Calculations on NbGeH (P-6m2) with r²SCAN yield a magnetic moment of 0.00 μB/atom.
Calculations on La2Bi4O9 (C2) with r²SCAN+rVV10 yield a magnetic moment of 0.00 μB/atom.